InP, phosphorus on the indium site neighboring phosphorus on the indium site, charge 0, atom: P with 4 P at 2.25 to 2.82 Å, part of the defect by r2SCAN ΔSCF (remark: such values missed their lab check, which had only other elements; one k-point can split like atoms by about 0.3 eV) → ΔEB(P 2p) relative to the perfect crystal 1.83 eV, initial-state component of the phosphorus 2p XPS chemical shift, referenced to the defect-free host 1.62 eV, final-state relaxation contribution to the P 2p BE shift from the perfect-lattice value 0.21 eV